{"formula": "tetragonal La2Ir4ZnGe3", "sg": "P-4m2, tetragonal", "case": "neutral Ir-site vacancy (site 1 of 3), 30 atoms per supercell", "xc": "PBEsol", "average DOS within approximately ±0.4 eV of the Fermi level [states/eV per atom]": 0.566}
{"formula": "triclinic MgNiZn11", "sg": "P-1, triclinic", "xc": "HISS", "average DOS within approximately ±0.4 eV of the Fermi level [states/eV per atom]": 0.256}